compound, system, functional, remark, result
gaseous C2H⁻, "singlet, anion of: ethynyl radical", ωB97X-D3(BJ), -, C-C distance 1.238 Å; C-H bond length 1.071 Å; C-C-H angle 180 degrees
interstitial H in amorphous In-Ga-Zn-O with an In:Ga:Zn atomic ratio of 2:3:1, mean of the values at the individual sites, DD-PBE0, "a learned potential made the glass; not checked against measurements; leaves out levels buried in the valence band, so may be too shallow; some of its traps are shallow in r2SCAN, and may ionise in a larger cell", "filled Kohn-Sham defect level relative to the conduction band minimum (charge -1, as a hydroxyl beside two trapped electrons) -1.88 eV"